First-principles data

Crystal & Symmetry & System & Theory & Result \\
\hline
Mn$_{6}$SiSnC$_{2}$ & P4/mmm & +1.2% biaxial strain parallel to (001) & PET-OMat-S (machine-learned potential) & volume 11.3 A^3/atom \\
Ba$_{2}$EuGa$_{2}$Al$_{3}$ & P6$_{3}$/mmc & - & PBE+U & E$_{f}$ -0.33 eV atom⁻¹ \\
cubic CaVO$_{3}$ & Pm-3m & 9 GPa & GGA-PBE & electronic density of states near the Fermi level (within about 0.2 eV) 0.302 states/eV per atom; DOS spin polarization near E$_{F}$ 13.92 % \\
AgInCr4Se8 & F-43m & - & GGA-PBEsol & net spin moment 0.85 μB per atom \\
zinc metasilicate & Ibam & -2.25% biaxial strain parallel to (001) & PET-OMAD-S (machine-learned potential) & strain energy per atom 1.392 meV per atom; average in-plane stress (tensile positive) -0.681 GPa \\
ZrPtS$_{4}$ & - & 2D sheet, uniaxial ε = +1.6% along the shortest lattice translation & HSE & computed minimum direct band gap 2.065 eV \\
Ga$_{4}$O & P-43m & - & DFT-LDA & volume 16.4 A^3/atom \\
Ti$_{3}$SiGe$_{4}$ & P-43m & - & HSEsol & computed bandgap energy 0.27 eV \\